Computed values

Task: estimate the DFT-r2SCAN result for Zn3In (Cmcm).
Answer: ρ 7.32 g/cc

Q: What does r²SCAN+U give for MoFeCa2O6 (C2/m)?
A: The ρ is 4.63 g/cc.

Task: estimate the r²SCAN+U result for trigonal LaCrSnO$_6$ (No. 163).
Answer: ρ 5.61 g/cc

Q: What does DFT-r2SCAN give for triclinic Sr$_4$Nb$_3$O$_{10}$(PO$_4$) (No. 1)?
A: The ρ is 4.88 g/cc.

Q: What does DFT-r2SCAN give for trigonal In$_6$GaSn$_2$ (No. 164)?
A: The ρ is 6.96 g/cc.

Task: estimate the DFT-r2SCAN result for tetragonal NpAu$_2$Si$_2$ (No. 139).
Answer: ρ 12.1 g/cc

Q: What does DFT-r2SCAN give for Yb$_3$Ga$_5$O$_{12}$ garnet?
A: The ρ is 7.77 g/cc.

Task: estimate the DFT-r2SCAN result for monoclinic CaInNbO$_5$ (No. 15).
Answer: ρ 4.52 g/cc